DFT-HSE06 predicts that the N-N pair (N_{i}–N_{i}) in wurtzite AlN (charge -1, spin 1/2, about C1 symmetry, nucleus: N with 4 Al at 1.82 to 1.95 Å, 2.39 Å from the atom with the most spin) has a net p spin on the atom (in its PAW sphere) of 0.035 electrons.
PBEsol on HSE06 geometries predicts that interstitial H (charge +1; 7.3 Å into the Ge from the interface; nearest its centre are H at 0.0 Å, Ge at 1.7 Å and Ge at 1.7 Å) in a stack of GeO2 layer on the (001) surface of germanium (remark: atoms' shifts narrowly missed their lab check; one small model of the interface) has an initial-state Ge 2p binding-energy shift caused by the defect (mean over 2 atoms 1.7 Å from the defect's centre) of 0.63 eV, an initial-state Ge 2p binding-energy shift caused by the defect (mean over 2 atoms 3.1 Å from the defect's centre) of 0.27 eV, an initial-state Ge 2p binding-energy shift caused by the defect (mean over 2 atoms 3.2 Å from the defect's centre) of 0.28 eV, an initial-state Ge 2p binding-energy shift caused by the defect (mean over 2 atoms 3.3 Å from the defect's centre) of 0.29 eV, an initial-state Ge 2p binding-energy shift caused by the defect (mean over 2 atoms 4.0 Å from the defect's centre) of 0.22 eV and an initial-state Ge 2p binding-energy shift caused by the defect (mean over 3 atoms 4.1 Å from the defect's centre) of 0.23 eV.
r2SCAN ΔSCF on r2SCAN+rVV10 geometries predicts that an F atom (in a molecule with no bond to the surface; bonded to Cl; accepting 2 H bonds from O; one of 2 alike) of intact adsorbed ClF3 on hydroxylated (0001) surface of α-Al2O3 with a bridging OH density of 15.3 nm⁻² (coverage 0.73 per nm²) (remark: not checked against measurements; less sure, as electrons probably drifted into a level that the hole pulls down) has a core-level F 1s binding-energy shift (relative to F bonded to Cl in gaseous ClF3, F-Cl 1.71 Å) of -2.99 eV and a final-state (screening) part of the F 1s shift (relative to F bonded to Cl in gaseous ClF3, F-Cl 1.71 Å) of -1.71 eV.
RPBE at r2SCAN's lattice predicts that the Al-N pair (Al_{Si}–N_{Si}) in c-Si (charge -1, Cs symmetry, local vibrational mode: the 2nd highest of 2) has a harmonic wavenumber (64-site cell, one k-point) of 603 cm-1.
optB88-vdW//rev-vdW-DF2 gives Si2H6 adsorbed on Si-terminated HfSi(210) (axes b < c < a) (remark: the same calculation in rev-vdW-DF2 missed its lab check; an adsorbate has partly split) an adsorption energy (negative if bound) of -1.92 eV and a formation energy (against SiH4(g) and H2(g)) of -1.79 eV.
PBEsol ΔSCF on r2SCAN+rVV10 geometries predicts that a Cl atom (bonded to 2 Zr of the surface) of reacted SiMe3Cl (split into C3H9Si (on O) and Cl (on Zr)) on pristine monoclinic ZrO2(001) (coverage 0.93 per nm²) (remark: its lab check passed, but had no case like this; the surface is metastable, as it has a lower form; other products may be lower) has a core-level Cl 2p3/2 binding energy (from the vacuum level of the adsorbate-free surface, calibrated to one measured line) of 204.14 eV.
r2SCAN+rVV10//rev-vdW-DF2 gives the reaction cyclo[C(CHCH2)CHCHCHCH]* → cyclo[C(CCH2)CHCHCHCH]* + H* on Ru/Si-terminated CsCl-type RuSi(110) precovered with 14.4 Si per nm² (0.97 nm² cell) (remark: not checked against measurements; the surface itself rearranges; the layer rearranges into a higher form than its reference, and a lower one may exist) a reaction energy (each species adsorbed separately) of 0.23 eV.
PBEsol on HSE06 geometries gives a substitutional Co impurity at the Ge site (Co_{Ge}) in rutile GeO2 in P42/mnm (charge 0, spin 1/2, about D2h symmetry) a net spin on all the Co atoms of 0.69 electrons, a net spin on all the Ge atoms of -0.01 electrons and a net spin on all the O atoms of 0.32 electrons.
HSE06-D3(BJ)//r2SCAN+rVV10 gives the etch step (*Ge)GeHCl2 + HF(g) + H2O(g) → *GeH + GeHCl2F(g) + H2O(g) (HF breaking the last Ge-Ge back bond, with H2O as the proton's relay) on Ge(111), with one H on each top Ge atom (1.25 nm² cell) (remark: r2SCAN+rVV10 missed its lab check on barriers; a lower path may exist) an activation barrier (from the adsorbed state) of 2.19 eV, a transition-state energy (relative to the separated reactants) of 1.40 eV, a reverse barrier (from the adsorbed products) of 1.46 eV and an overall barrier (largest rise from any state to a later one, desorption included) of 2.19 eV.
rev-vdW-DF2 predicts that the reaction Ni(tmeda)Cl* → NiCl* + tmeda* on Ni(111) (tmeda: tetramethylethylenediamine) (remark: this method missed its lab check; only an estimate, as no saddle converged) has an activation barrier from the adsorbed reactant of 1.29 eV.
HSE06-D3(BJ)//r2SCAN+rVV10 predicts that the reaction Sc(HCOO)* + F* + HCOOH(g) → Sc(HCOO)2* + HF(g) at a top Sc atom (originally bonded to 6 F) on ScF3 (100) facet at its site of sixfold coordination (1.62 nm² cell) (remark: not checked against measurements) has a reaction energy of the ligand's uptake of -0.07 eV.
DFT-HSE06 predicts that the La-N pair (La_{Zr}–N_{O}) in ZrSiO4 in I41/amd (charge +1, spin 1/2, about C1 symmetry, nucleus: Zr with 7 O at 2.04 to 2.50 Å and 1 N at 2.26 Å, 2.26 Å from the atom with the most spin) (remark: a lower, rearranged state exists; the isotropic part is numerically unsure by about 3 MHz; the isotropic part lacks core polarization) has a principal ⁹¹Zr hyperfine value (smallest in size) of 4.43 MHz, a principal ⁹¹Zr hyperfine value (middle in size) of 11.6 MHz and a principal ⁹¹Zr hyperfine value (largest in size) of 12.4 MHz.